Calculated properties

With r2SCAN shifted to the HSE06 gap, we obtain for RbK3(SeO4)2 (P-3m1) a real part of the refractive index at 589 nm with the electric field perpendicular to c of 1.58 and a refractive index along the c axis at 589 nm of 1.60.